With r2SCAN+rVV10, we obtain for IGZO glass (In:Ga:Zn = 61:32:7) (remark: a learned potential made the glass) a constant-volume specific heat (harmonic approximation, 500 K) of 0.462 J/(g K) and a constant-volume specific heat (harmonic approximation, 600 K) of 0.475 J/(g K). With r2SCAN+rVV10, we obtain for Sn17.7In14.3W2.8O65.2 glass (remark: a learned potential made the glass; this method failed its lab check; its conductivities tend to be low) a κ_AF(100 K) of 0.409 W m⁻¹ K⁻¹, a κ_AF(150 K) of 0.538 W m⁻¹ K⁻¹, a κ_AF(200 K) of 0.629 W m⁻¹ K⁻¹, a κ_AF(250 K) of 0.694 W m⁻¹ K⁻¹, a κ_AF(400 K) of 0.795 W m⁻¹ K⁻¹ and a κ_AF(500 K) of 0.826 W m⁻¹ K⁻¹. Calculations on In22.4Si10.2Ga5.3O62 glass with r2SCAN+rVV10 (remark: a learned potential made the glass) yield a dens. of 5.463 g/cm^3, a Young modulus of 84.156 GPa, a mean cationic coordination number ⟨CN⟩ of 5.037, an average bond length d_avg of 2.010 Å and a formation energy of -2.160 eV per atom. With r2SCAN+rVV10, we obtain for Si20.3Al9.2B6.9Zr1.9O48.1N13.6 glass (remark: a learned potential made the glass) a high-frequency dielectric constant of 2.71 and an ε(0) of 6.04. Calculations on IGTO glass (In:Ga:Sn = 42:32:26) with r2SCAN with HSE06's shift (remark: a learned potential made the glass) yield a refractive index (633 nm) of 2.053. Calculations on Hf27.7Zr3.4La2.7O66.2 glass with r2SCAN+rVV10 (remark: a learned potential made the glass; this method failed its lab check; its conductivities tend to be low) yield a κ_AF(100 K) of 0.420 W m⁻¹ K⁻¹, a κ_AF(150 K) of 0.582 W m⁻¹ K⁻¹, a κ_AF(200 K) of 0.704 W m⁻¹ K⁻¹, a κ_AF(250 K) of 0.793 W m⁻¹ K⁻¹, a κ_AF(400 K) of 0.934 W m⁻¹ K⁻¹ and a κ_AF(500 K) of 0.978 W m⁻¹ K⁻¹. Calculations on amorphous Ta71Ti29 oxide with r2SCAN+rVV10 (remark: a learned potential made the glass) yield a constant-volume specific heat (harmonic approximation, 500 K) of 0.408 J/(g K) and a constant-volume specific heat (harmonic approximation, 600 K) of 0.423 J/(g K). Calculations on (Al0.56B0.22Y0.22)2O3 glass with r2SCAN+rVV10 (remark: a learned potential made the glass; this method failed its lab check; its conductivities tend to be low) yield a κ_AF at 300 K of 0.998 W m⁻¹ K⁻¹ and a heat diffusivity at 300 K of 0.428 mm²/s. With r2SCAN+rVV10, we obtain for Hf21.3Sr18.1O60.6 glass (remark: a learned potential made the glass) a constant-volume specific heat (harmonic approximation, 500 K) of 0.359 J/(g K) and a constant-volume specific heat (harmonic approximation, 600 K) of 0.369 J/(g K). Calculations on ITZO glass (Zn:In:Sn = 78:14:8) with r2SCAN+rVV10 (remark: a learned potential made the glass; this method failed its lab check; its conductivities tend to be low) yield a κ_AF(600 K) of 0.864 W m⁻¹ K⁻¹. With r²SCAN, we obtain for non-crystalline copper-zirconium-iron-phosphorus (34 at.% Cu, 23 at.% Zr, 21 at.% Fe and 22 at.% P) (remark: a learned potential made the glass) a constant-volume specific heat (harmonic approximation, 100 K) of 0.235 J/(g K), a constant-volume specific heat (harmonic approximation, 150 K) of 0.305 J/(g K), a constant-volume specific heat (harmonic approximation, 200 K) of 0.342 J/(g K), a constant-volume specific heat (harmonic approximation, 250 K) of 0.363 J/(g K), a constant-volume specific heat (harmonic approximation, 300 K) of 0.376 J/(g K) and a constant-volume specific heat (harmonic approximation, 400 K) of 0.389 J/(g K). Calculations on B0.132C0.868:H glass (9 at.% H, density 2.801 g/cm³) with r2SCAN+rVV10 (remark: a learned potential made the glass; the glass is under strong stress; this method failed its lab check; its conductivities tend to be low) yield a κ_AF at 300 K of 2.03 W m⁻¹ K⁻¹ and a heat diffusivity at 300 K of 0.969 mm²/s.